Q: What does hybrid DFT (HSE06) give for Suzuki-type MgLi$_{6}$Cl$_{8}$ (Fm-3m, cubic)?
A: The calculated band gap is 7.50 eV.

Q: What does hybrid DFT (HSE06) give for tetragonal Mg$_{2}$Ca$_{2}$GeSi (P4mm, tetragonal)?
A: The calculated band gap is 0.50 eV.

Q: What does DFT (r2SCAN) give for orthorhombic BeNbTaB (Amm2, orthorhombic)?
A: The calculated band gap is 0.00 eV.

Q: What does hybrid DFT (HSE06) give for orthorhombic IrBr$_{2}$F$_{2}$ (Cmmm, orthorhombic)?
A: The calculated band gap is 0.00 eV.